Calculated properties

formula & space group & functional & remark & energy of formation [eV/atom] \\
\hline
BaCaLi$_{2}$P$_{2}$ & P$\bar{3}$m1, trigonal & PBEsol & - & -1.00 \\
ZnCd$_{4}$SeTe$_{4}$ & Imm2, orthorhombic & HSE06 & - & -0.62 \\
SrAg$_{2}$GaAl & Imm2, orthorhombic & r2SCAN & - & -0.30 \\
Ni5PdSn2 & I4/mmm & r2SCAN & - & -0.16 \\
Cs$_{2}$AgSb & Cmcm, orthorhombic & GAM & - & -0.28 \\
Zr2SSe3 & Pm & rev-vdW-DF2 & doubtful: it includes the strain energy of another functional's geometry & -1.45 \\
Ti2TaAl3 & P-3m1 & PET-OMAD-S (machine-learned potential) & - & -0.25 \\
IrPtAg2Cu6 & Pm & HSE06 & - & 0.04 \\
PdSb2 & Fm-3m & SevenNet-l3i5 (machine-learned potential) & - & -0.24 \\
Mg$_{2}$PdNi & P4/mmm, tetragonal & r2SCAN & - & -0.39 \\
Na$_{2}$ScSbS$_{4}$ & P2/m, monoclinic & PBEsol & - & -1.24 \\
PoTeSe$_{4}$ & P2/m, monoclinic & r2SCAN+rVV10 & - & -0.07 \\